Computed values

Formula; Symmetry; Theory; V/N [Å3/atom]
Zn3BeAlAsS4; P21; r²SCAN; 19.1